When the (10-11) facet of Al$_5$Ba$_5$Si (P-6m2) (outermost layer Ba (out of BaAl), subsurface a half layer of Ba and Al$_3$Si and, on the other side, outermost layer a half layer of Ba, subsurface Al (out of BaAl) and Al) is calculated with r²SCAN, the average surface energy of the two slab faces is 0.64 J/m^2 and the azimuthally averaged mean surface stress (tensile > 0) is 0.8 N/m.
We ran r²SCAN on the (101) facet of AuCa$_5$Pd$_2$ (I4/mcm) (outermost layer a half layer of Ca, subsurface Ca and Pd) and found that its isotropic part of the surface stress tensor (positive for tension) is 0.8 N/m.
When the (001) facet of Cu$_2$Ga$_2$SSe$_3$ (C2) (outermost layer Se, subsurface Ga and, on the other side, outermost layer Cu, subsurface Se) is calculated with r²SCAN, the average surface energy of the two slab faces is 0.49 J/m^2 and the azimuthally averaged mean surface stress (tensile > 0) is 0.0 N/m.
When a vacant Be site in Be$_2$S$_3$Zn (Fdd2) (site 8a: 0 0 0.5) is calculated with r2SCAN with HSE06 band edges (remark: further charges may be stable), the E$_{ZPL}$ (electron capture, initial charge -1) is 2.57 eV, the structural relaxation energy after a defect of charge -1 captures an electron is 0.43 eV, the average phonon energy ⟨ħω⟩ for electron trapping at a defect of charge -1 is 52 meV, the lower limit on the Huang–Rhys factor for electron capture by a center of charge -1 is 8.3, the classical barrier for nonradiative electron capture in the -1 charge state is 2.63 eV and the emission peak energy for radiative electron capture in charge state -1 is 2.13 eV.
We ran r²SCAN on the (010) facet of Na$_2$S$_2$O$_6$·2H$_2$O (Pnma) (outermost layer H, subsurface H (out of NaH), O, Na (out of NaH) and 2 O) and found that its E$_{surf}$ is 0.36 J/m^2.
We ran r2SCAN+U on the (11-20) facet of CrF$_6$In (R-3) (outermost layer F, subsurface F and F) and found that its local magnetic moment of the topmost Cr atoms is 2.26 μ_B.
We ran r²SCAN on the (110) facet of O$_5$Pr$_2$Ti (Pnma) (outermost layer 2 O (out of 3 O), subsurface O (out of 3 O) and Ti, from the bulk band edges) (remark: 4f levels left out) and found that its ionization energy is 5.75 eV.
We ran r2SCAN+rVV10 on the (110) facet of ClInTe (P2$_1$/c) (outermost layer Cl, subsurface TeCl, from the bulk band edges) and found that its ionization energy is 6.74 eV.
When the (011) facet of As$_2$O$_8$Pd$_3$ (P-1) (outermost layer Pd, subsurface 2 O, from the bulk band edges) is calculated with r²SCAN, the conduction band minimum below the vacuum level is 5.70 eV.
We ran HSE on the (001) surface of MgNi2O4 (I41/a) (ending in Mg over 2 O, from the bulk band edges) and found that its conduction band minimum below the vacuum level is 3.64 eV.
We ran RPA+ on HSE06's orbitals on In hopping between interstitial positions in corundum Al$_2$O$_3$ (charge state +1) (remark: this method missed its lab check) and found that its [0 0 1] migration barrier is 1.65 eV.
We ran r2SCAN with HSE06 band edges on Ta on Li's site in LiTa3O8 (C2/c) (remark: further charges may be stable) and found that its full width at half maximum of the emission band at room temperature for hole capture at charge +3 is 0.58 eV.
We ran r2SCAN with HSE06 band edges on a vacant N site in N$_2$Sr$_2$Zn (I4/mmm) (remark: further charges may be stable) and found that its (+1/0) defect level above the top of the valence band is 1.65 eV and its (+1/0) defect level below the bottom of the conduction band is 0.02 eV.
When the (100) facet of CoGd$_2$Ge$_2$ (C2/m) (outermost layer a half layer of Gd$_2$Ge$_2$, subsurface Ge) is calculated with r²SCAN, the local magnetic moment of the topmost Gd atoms is 7.06 μ_B and the local magnetic moment of the topmost Co atoms is 1.55 μ_B.
When a vacant Sc site in CaO$_6$Sc$_2$Ti (R3) (site 3a: 0 0 0.72) is calculated with r2SCAN with HSE06 band edges (remark: further charges may be stable), the E$_{ZPL}$ (electron capture, initial charge 0) is 3.60 eV, the structural relaxation energy after a defect of charge 0 captures an electron is 1.32 eV, the average phonon energy ⟨ħω⟩ for electron trapping at a defect of charge 0 is 89 meV, the lower limit on the Huang–Rhys factor for electron capture by a center of charge 0 is 14.8, the classical barrier for nonradiative electron capture in the 0 charge state is 0.99 eV and the emission peak energy for radiative electron capture in charge state 0 is 2.29 eV.
When a F-on-O substitution adjacent to a Sn-on-Zn substitution in wurtzite OZn (P6$_3$mc) is calculated with HSE (remark: shallow levels aren't counted), the upper limit of the stable charge-state range is 3 e and the minimum stable defect charge q is 1 e.